| compound | space group | case | method | remark | ²⁹Si HFC Axx (principal value of smallest magnitude) [MHz] | ²⁹Si principal hyperfine coupling constant (intermediate in magnitude) [MHz] | ²⁹Si principal hyperfine coupling constant of largest magnitude [MHz] |
|---|---|---|---|---|---|---|---|
| sinoite (Si2N2O) | - | point defect Mn_Si, charge -2, spin 5/2, about C1 symmetry, nucleus: Si with 1 O at 1.64 Å and 3 N at 1.64 to 1.75 Å, 3.0 Å from the atom with the most spin | DFT-HSE06 | the isotropic part lacks core polarization | -2.98 | -3.27 | -4.72 |
| zinc-blende GaP | #216 | v_P-Si_Ga associate, charge -1, spin 1/2, about C1 symmetry, nucleus: Si with 3 P at 2.32 to 2.36 Å, part of the defect, 3.49 Å from the atom with the most spin | DFT-HSE06 | a lower, rearranged state exists; the isotropic part lacks core polarization | -93.3 | -99.9 | -110 |